Within r2SCAN molecular dynamics, one impact of a neutral 25 eV Br atom on Br/Si(100)-(2×1) (two Br per dimer, one on each atom) (normal incidence, aimed 0.1 Å from the highest Si atom, on a line passing 0.77 Å from an Br 2.1 Å above the top and 0.10 Å from an Si at the top, slab at 0 K, depths below the host's highest atom, negative above it) (remark: one trajectory, not a mean) is found to have a projectile depth d(t = 1.2 fs) of -6.06 angstrom, a projectile depth d(t = 9.2 fs) of -5.43 angstrom, a projectile depth d(t = 17.3 fs) of -4.80 angstrom, a projectile depth d(t = 25.4 fs) of -4.17 angstrom, a projectile depth d(t = 34.2 fs) of -3.55 angstrom and a projectile depth d(t = 37.3 fs) of -3.38 angstrom.

One impact of a neutral 5 eV F atom on clean W(110) surface (incidence ⊥ surface, top-layer W 0.87 Å off the incident axis, another W 0.84 Å off it at depth 2.1 Å, slab T = 0 K, depth from the top host atom (+ below, − above)) was studied in r2SCAN molecular dynamics (remark: one trajectory, not a mean), where its projectile depth d(t = 1.1 fs) equals -3.01 angstrom, its projectile depth d(t = 8.3 fs) equals -2.38 angstrom, its projectile depth d(t = 15 fs) equals -1.74 angstrom, its projectile depth d(t = 22.4 fs) equals -1.16 angstrom, its projectile depth d(t = 23.7 fs) equals -1.12 angstrom and its projectile depth d(t = 32 fs) equals -1.26 angstrom.

Within r2SCAN molecular dynamics, one impact of a neutral 50 eV Ar atom on bare Cu(111) (incident at 75° from the normal, on a line that passes 1.68 Å from Cu at the top and 0.98 Å from Cu at the top, slab at 0 K, depths below the host's highest atom, negative above it) (remark: one trajectory, not a mean) is found to have a projectile depth d(t = 25.9 fs) of -2.96 angstrom, a projectile depth d(t = 30.1 fs) of -2.80 angstrom, a projectile depth d(t = 59.7 fs) of -1.78 angstrom, a projectile depth d(t = 74.4 fs) of -1.65 angstrom, a projectile depth d(t = 85.8 fs) of -1.90 angstrom and a projectile depth d(t = 115.9 fs) of -3.02 angstrom.

One impact of a neutral 25 eV Ar atom on α-quartz SiO<sub>2</sub>(0001) with 9.7 geminal silanols per nm² and an OH-for-F exchange density of 6.3 nm⁻² (at normal incidence, trajectory 0.42 Å from the outermost F and 1.70 Å from H lying 0.1 Å below the top, 0 K substrate, depths referenced to the uppermost host atom, positive downward, negative above it) was studied in r2SCAN molecular dynamics (remark: one trajectory, not a mean), where its projectile depth d(t = 1.2 fs) equals -3.20 angstrom, its projectile depth d(t = 7.1 fs) equals -2.55 angstrom, its projectile depth d(t = 13 fs) equals -1.91 angstrom, its projectile depth d(t = 20.4 fs) equals -1.22 angstrom, its projectile depth d(t = 34 fs) equals -0.64 angstrom and its projectile depth d(t = 50.2 fs) equals -0.24 angstrom.